{"formula": "SrTiN2", "case": "(100) thin film, thickness ≈ 10 Å, Ge substituted for the outermost Ti", "xc": "DFT-PBEsol", "ionization energy [eV]": 3.92}
{"formula": "TaVN", "sg": "P3m1", "case": "(11-20) surface, thickness t = 6.0 Å", "xc": "optPBE-vdW", "remark": "doubtful: it includes the strain energy of another functional's geometry", "surface energy [J/m²]": 2.90}